Computed values

| crystal | space group | theory | In2Ga2As3Sb–In2Al2As3Sb mixing energy (Pmm2 endmembers as reference) [meV per atom] |
|---|---|---|---|
| ordered In0.5Al0.25Ga0.25As0.75Sb0.25 | Pmm2, orthorhombic | DFT (r2SCAN) | -9.356 |